Calculated properties

Q: What does a mean-field microkinetic model on r2SCAN+rVV10//rev-vdW-DF2 (worse than guessing on published processes) give for two-step thermal ALD cycle (Ti(CH<sub>3</sub>CH(CH<sub>3</sub>)O)4 / SiH<sub>2</sub>I<sub>2</sub>) depositing TiSi<sub>2</sub> on Si-terminated C49-TiSi<sub>2</sub>(021) with axes a < c < b (doses: 10 Pa for 2 s then 100 Pa for 10 s, with 5 s purges) (remark: this model missed its lab check; growth from the precursor alone may be false; the model has no sink for the precursor's carbon, so any that stays limits growth; some by-products' volatility is assumed; no growth of TiSi2, with solid SiC favoured; that may be false, as this functional puts deposition too far uphill)?
A: The net Si growth per cycle at 100 °C is 0.00 atoms/nm², the net Ti growth per cycle at 100 °C is 0.00 atoms/nm², the net Si growth per cycle at 200 °C is 0.00 atoms/nm², the net Ti growth per cycle at 200 °C is 0.00 atoms/nm², the net Si growth per cycle at 300 °C is 0.00 atoms/nm² and the net Ti growth per cycle at 300 °C is 0.00 atoms/nm².